Q: What does ωB97X-D3(BJ) give for the reactant complex of the gas-phase reaction HfCp2Cl2 + HOSiH2OSiH2OH → Hf(OSiH2OSiH2OH)Cp2Cl + HCl (singlet; path: proton relay through the neighboring OH; second reactant: a molecular model of a pair of neighbouring silanols; surface modeled: silica)?
A: The Mayer bond index of the H-Cl bond that the reaction creates is 0.07, the separation of the hydrogen and oxygen atoms between which the reaction forms a bond is 4.08 Å and the Mayer bond index of the H-O bond that the reaction creates is 0.00.